Computed values

## clean Cu(111) surface, inhibitor layer of trimethylamine (bound by NMe3 → C3H8N* + ½ H2), 1.48 nm² cell, 0.7 molecules per nm²
r2SCAN+rVV10 results
remark: this layer may not form
mean surface-adsorbate C-Cu bond length: 2.18 Å
mean surface-adsorbate N-Cu bond length: 2.07 Å
mean Q_Bader of a molecule's largest adsorbed fragment: -0.23 e
Δμ per cell vs. the uninhibited surface (positive for positive end outward): 0.61 e Å